optB88-vdW predicts that InGaAlAs$_3$ in P3m1 has a formation energy from the elements of -0.37 eV/atom.